First-principles data

Q: What does r²SCAN give for monoclinic Mg2ScV3N6 (C2/m) (remark: the magnetic order is undecided)?
A: The maximum atomic magnetic moment μ_max is 0.85 μB, the magnetic polarization J is 0.00 T, the modulus of the electron spin polarization P(E_F) is 0.00 % and the E(lowest non-FM order) − E(FM) is -7 meV per magnetic atom.

Q: What does r2SCAN+rVV10 give for tetragonal LaNbS4 (I4/mcm)?
A: The E_f is -1.47 eV/atom.

Task: estimate the r2SCAN+U+rVV10 result for YCoSbO6 (P-1).
Answer: V/N 11.0 Å³/atom

Task: estimate the r2SCAN+rVV10 result for monoclinic NbFeNiAs (P21).
Answer: maximum atomic magnetic moment μ_max 2.51 μB, magnetic polarization J 0.00 T, modulus of the electron spin polarization P(E_F) 0.00 % and E(lowest non-FM order) − E(FM) -75 meV per magnetic atom

Task: estimate the r2SCAN+U result for Ni2O(AsO4) (C2/c).
Answer: V/N 11.1 Å³/atom

Q: What does a photovoltaic cell's simulation (drift-diffusion, with HSE06's gap and AMSET on r2SCAN's bands) give for tetragonal AgGa3As2Se2 (P-4m2)?
A: The power conversion efficiency under 520 nm laser illumination is 16.8 %, the PV cell fill factor under monochromatic laser light at 520 nm is 75 %, the short-circuit current density J_sc normalized to laser irradiance at 520 nm is 395 mA/W and the Voc (520 nm laser) is 0.56 V.

Task: estimate the r2SCAN+rVV10 result for triclinic IrSbTe4 (P-1).
Answer: mass per unit volume 7.75 g/cm³, decomposition energy (negative if stable) 136 meV atom⁻¹ and cohesive energy (E_coh) 3.51 eV/atom

Task: estimate the r2SCAN+U result for hexagonal Lu2CuMnO5 (P-6m2).
Answer: energy gain ΔE of the spin-spiral (SS) state vs. the lowest collinear state 4.0 meV per magnetic atom, spin-spiral rotation angle per unit length 718 ° per nm, spin-spiral period 5 angstrom and deviation from collinearity of the nearest mutually rotated spins in the spin spiral 60 degrees

Q: What does r²SCAN give for orthorhombic AuScGeO5 (Pmma)?
A: The E_f is -1.89 eV/atom.

Q: What does r²SCAN give for BaOs2O6 (P4/m)?
A: The V/N is 12.9 Å³/atom.

Task: estimate the r2SCAN+U+rVV10 result for trigonal BiNi3O6 (P-31c).
Answer: E_f -1.08 eV/atom

Q: What does r²SCAN give for a (11-20) slab of trigonal Th2COSe (P3m1)?
A: The specific surface energy is 1.21 J m⁻².

Q: What does r2SCAN+U give for monoclinic Cu2Ni3O5 (C2/m)?
A: The bulk modulus is 187 GPa.

Task: estimate the r2SCAN+rVV10 result for orthorhombic LaTiAs2 (Pbcm) (spin polarization neglected).
Answer: V/N 23.6 Å³/atom

Q: What does r2SCAN+rVV10 give for YAu2InSe5 (P-1)?
A: The V/N is 27.1 Å³/atom.

Task: estimate the r2SCAN+rVV10 result for Ag4Se (Pmn21).
Answer: total magnetic moment per atom 0.00 Bohr magnetons per atom